First-principles data

Formula	Case	Method	Remark	Phonon thermal conductivity at 300 K with the defect's mass mismatch but unchanged force constants [W/(m K)]
4H-SiC	N at the C position (NC), 4H polytype, C(h) site, q = +1, no phonon-carrier scattering, defect concentration 1×10²⁰ cm⁻³, directionally averaged	PBEsol (partly with r²SCAN force constants) + T-matrix and Boltzmann transport	the same calculation in r2SCAN missed its lab check on dopants that give free carriers	424